Compound	Symmetry	Case	Functional	c-axis lattice thermal conductivity at 300 K from the Boltzmann transport equation with r2SCAN+U [W/mK]
CuCo2AuO4	P-6m2	temperature: 300	r²SCAN+U	34.84